Computed values

amorphous In-Ga-O with In:Ga = 2:1, In atom (bonded to 6 O; 3.86 Å from the defect) at an O vacancy holding one H (charge -1; as H on metal; the missing O was bonded to 2 In and 2 Ga; nearest metals In at 1.9 Å, Ga at 1.9 Å, Ga at 2.1 Å, In at 2.6 Å and Ga at 3.5 Å) by DFT (r2SCAN) (remark: not checked against measurements; a learned potential made the glass; metals trap two of the electrons, and in HSE06 such forms are almost never as stable as charge +1; without the cell's charged background, about 0.2 eV higher per unit of positive charge; with the core hole its sign may differ) -> In 1s BE shift (initial state only) vs. mean In BE of the defect-free film -0.29 eV, initial-state In 1s core-level binding energy shift relative to the same atom in the defect-free structure -0.06 eV
amorphous In-Ga-O with In:Ga = 3:1, In atom (neighbours O at 2.05, 2.10, 2.11, 2.12 and 2.32 Å; nearest metal In at 3.08 Å; 2.45 Å from the defect) at an O vacancy (charge +2; the missing O was bonded to 2 In and 1 Ga; nearest metals Ga at 2.3 Å, In at 2.5 Å, In at 2.5 Å, Ga at 2.6 Å and In at 2.9 Å) by DFT (r2SCAN) (remark: not checked against measurements; a learned potential made the glass; without the cell's charged background, about 0.2 eV higher per unit of positive charge; with the core hole its sign may differ) -> In 1s BE shift (initial state only) vs. mean In BE of the defect-free film 0.80 eV, initial-state In 1s core-level binding energy shift relative to the same atom in the defect-free structure 0.82 eV
amorphous 10:1:1 indium-gallium-zinc oxide, In atom (bonded to 5 O; 3.69 Å from the defect) at an O vacancy (charge 0; the missing O was bonded to 3 In and 1 Ga; nearest metals Ga at 1.7 Å, In at 1.9 Å, In at 2.4 Å, In at 2.9 Å and In at 3.5 Å) by DFT (r2SCAN) (remark: not checked against measurements; a learned potential made the glass; with the core hole its sign may differ) -> In 1s BE shift (initial state only) vs. mean In BE of the defect-free film -0.02 eV, initial-state In 1s core-level binding energy shift relative to the same atom in the defect-free structure 0.01 eV
amorphous In-Zn-O with In:Zn = 5:1, In atom (bonded to 6 O; 3.50 Å from the defect) at an O vacancy (charge +2; the missing O was bonded to 3 In and 1 Zn; nearest metals In at 2.2 Å, In at 2.3 Å, Zn at 2.7 Å, In at 2.7 Å and In at 3.4 Å) by DFT (r2SCAN) (remark: not checked against measurements; a learned potential made the glass; without the cell's charged background, about 0.2 eV higher per unit of positive charge; with the core hole its sign may differ) -> In 1s BE shift (initial state only) vs. mean In BE of the defect-free film -0.12 eV, initial-state In 1s core-level binding energy shift relative to the same atom in the defect-free structure -0.04 eV